Simulation summary

PBE+D3(BJ) predicts that W₃TaS₂Se₆ [P3m1, No. 156] has a density of states N(E) averaged over approximately EF ± 0.4 eV of 0.198 states/eV per atom.
DFT-LDA predicts that Ta₃Nb₄N₇ [C2/m, No. 12] (at 3 GPa) has a density of states N(E) averaged over approximately EF ± 0.4 eV of 0.376 states/eV per atom.
DFT (PBEsol) predicts that K₄P₃ [Cmcm, No. 63] has a density of states N(E) averaged over approximately EF ± 0.4 eV of 0.260 states/eV per atom.
DFT (PBE) predicts that Ti₇NbC₄ [R3m, No. 160] (+1.2% biaxial strain in the (10-10) plane) has a density of states N(E) averaged over approximately EF ± 0.4 eV of 0.571 states/eV per atom, an energy relative to the unstrained structure of 2.711 meV per atom and a half-trace of the in-plane stress tensor (compression negative) of 3.001 GPa.
revTPSS gives NiCu₇In₄ [P3̄m1, No. 164] (at 16 GPa) a density of states N(E) averaged over approximately EF ± 0.4 eV of 0.243 states/eV per atom.
RPBE predicts that Cu₃V₂Sb₄ [P6₃/mmc, No. 194] has a density of states N(E) averaged over approximately EF ± 0.4 eV of 0.497 states/eV per atom.
DFT-LDA gives ordered W₀.₅Mo₀.₅Te₂ [P2₁/m, No. 11] a density of states N(E) averaged over approximately EF ± 0.4 eV of 0.325 states/eV per atom.
r2SCAN meta-GGA gives Cu₂NiS₃ [P6̄m2, No. 187] a density of states N(E) averaged over approximately EF ± 0.4 eV of 0.479 states/eV per atom, a spin polarization near EF of -37.73 % and a max. atomic spin moment ms of 0.948 μB.